Computed values

* In2O3 in #12, at p = 15 GPa: DFT (r2SCAN) hole conductivity effective mass (directional harmonic mean) 1.188 m0
* CaLiBN2 in #119: DFT (r2SCAN) (remark: doubtful) hole conductivity effective mass (directional harmonic mean) 3.300 m0
* AgYSe2 in #166: WC (remark: doubtful) hole conductivity effective mass (directional harmonic mean) 0.297 m0
* AlGa2ScN4 in #82: DFT-PBEsol hole conductivity effective mass (directional harmonic mean) 2.627 m0, Voigt–Reuss–Hill shear modulus 74.32 GPa, VRH Young's modulus 195.7 GPa, elastic constant C11 236.3 GPa, elastic constant C12 145.4 GPa
* C6H8Cl2N2Ni in P2/c: r2SCAN+rVV10 (remark: doubtful) hole conductivity effective mass (directional harmonic mean) 2.514 m0
* Mg2Ba2Sb3 in #12: rMS-RPBEl hole conductivity effective mass (directional harmonic mean) 0.422 m0
* Al5InAsSb5 in #156: WC hole conductivity effective mass (directional harmonic mean) 0.137 m0
* C4H8N3O4As in #1, at p = 2 GPa: rVV10 (remark: doubtful) hole conductivity effective mass (directional harmonic mean) 4.021 m0
* ordered In0.5Al0.5S in #8: TM hole conductivity effective mass (directional harmonic mean) 0.402 m0
* tetragonal BaTiO3 in P4mm: GLLB-SC (remark: doubtful) hole conductivity effective mass (directional harmonic mean) 1.541 m0
* PbMg6O8 in #225: DFT (LDA) (remark: doubtful) hole conductivity effective mass (directional harmonic mean) 1.380 m0
* SnAl2Si3O11 in #1: rev-vdW-DF2 hole conductivity effective mass (directional harmonic mean) 3.741 m0